Q: What does r²SCAN molecular dynamics give for the recoil ejection of MoF3S from the surface of F-modified monolayer MoS₂ (2.9 F/nm²) (MoF₃S with 1 Mo-S bond to the surface given 2.295 eV of translational energy straight out along the normal, its Mo starting 1.57 Å under the highest atom, single run in a 1.40 nm² cell at 0 K)?
A: The Δz(MoF₃S, t = 37.46 fs) is 0.540 Å, the Δz(MoF₃S, t = 83.23 fs) is 1.03 Å and the Δz(MoF₃S, t = 158.42 fs) is 1.51 Å.

Task: estimate the r²SCAN result for a Ga atom (neighbours O at 1.81, 1.84, 1.90 and 1.91 Å; nearest metal Ga at 2.80 Å; 4.74 Å from the defect) at an O vacancy with one H 4.1 Å away (charge 0; as H on metal; the missing O was bonded to 1 In and 2 Ga; the metals nearest to the vacant site are In at 1.7 Å, Ga at 2.3 Å, Zn at 2.3 Å, Zn at 3.8 Å and Ga at 3.8 Å) in low-density a-InGaZnO₄ (ρ = 4.75 g/cm³) (remark: a learned potential made the glass; this form is never the stable one in HSE06).
Answer: spin-up minus spin-down s-electron count in the atomic PAW sphere 0.005 electrons, p-projected spin density integrated over the atomic PAW sphere 0.005 electrons and d-projected spin population within the atomic PAW sphere 0.001 electrons

Task: estimate the r²SCAN result for cubic In₂O₃ (space group Ia-3) in which I replaces 2.08% of the O atoms (9.5×10²⁰ cm⁻³) (neutral dopants in a periodic supercell, undoped r2SCAN lattice parameters, without SOC) (remark: not checked against measurements).
Answer: calculated second-lowest gap impurity band, mean position relative to the valence band maximum 0.56 eV, calculated lower band edge of the next-to-lowest impurity band in the gap, above EV 0.54 eV, calculated top of the second-lowest impurity band in the gap above the valence band edge 0.58 eV, occupation of the second in-gap impurity band counted up from the lowest 100 %, localisation on I of the next-to-lowest impurity band in the gap 23 % and weight on atoms neighboring I of the second-lowest impurity band in the band gap 4 %

Q: What does ωB97X-D3(BJ) give for the homogeneous gas reaction in which InCl₃ and SiH(CH₃)₃ swap ligands to yield InHCl₂ and SiCl(CH₃)₃?
A: The entropy of activation at 298 K and 1 bar (singlet pathway, from separated reactants) is -163.7 J/(mol K) and the zero-point energy correction to the activation enthalpy from separated reactants (singlet pathway) is 1.2 kJ/mol.

Q: What does r²SCAN give for an extra Al atom in amorphous GeSe2 (charge +1, mean over cells) (remark: a learned potential made the glass; charge or spin leaves the guest in some cells)?
A: The Al Bader charge, transition-state configuration of migration is 2.16 e, the total spin magnetic moment at the top of the migration barrier is 0.0 μB, the closest-atom distance from Al in the transition-state configuration for migration is 2.33 Å and the strain energy of the glass at the transition state of migration is 3.55 eV.

Q: What does r²SCAN+rVV10//rev-vdW-DF2 give for the elementary step *C₂H₆ → *C₂H₅ + *H over Sc/Si-terminated ScSi(010) (lattice parameters ordered c < a < b) (remark: the same calculation in rev-vdW-DF2 missed its lab check)?
A: The activation barrier relative to the adsorbed reactant is 1.17 eV and the ETS − E(gas-phase reactant) is 0.78 eV.

Task: estimate the r²SCAN+rVV10 result for initially bare tetragonal SrTiO3(001), SrO-ended, after adsorbing 7.4 HBr per nm² (1.21 nm² cell) (remark: a rebuilt layer, which a real surface needn't reach; from a provisional projection).
Answer: mean ICOHP of the intact back bonds to Sr, Ti before the modification (surface O bonded to 1 H of the added atoms) -2.38 eV and mean ICOHP of the intact back bonds to Sr, Ti after the modification (surface O bonded to 1 H of the added atoms) -1.70 eV

Task: estimate the rev-vdW-DF2 result for the reaction Rh(C2H4)2(acac)* → Rh(CH3C(O)CHC(CH2)O)(C2H4)2* + H* on Rh(111) precovered with 15.9 Zn per nm² (1.57 nm² cell, acac: acetylacetonate) (remark: this method missed its lab check on clean surfaces' barriers).
Answer: activation barrier relative to the adsorbed reactant 1.51 eV and ETS − E(gas-phase reactant) 0.71 eV